First-principles data

crystal; symmetry; method; spectral position of the reflectivity minimum [nm]; reflectivity at the bottom of the spectral dip [%]
In1 Pd2 Ti1; Fm-3m; r²SCAN; 440; 36
Cu1 Ge1 Pt2; Fmmm; r²SCAN; 560; 52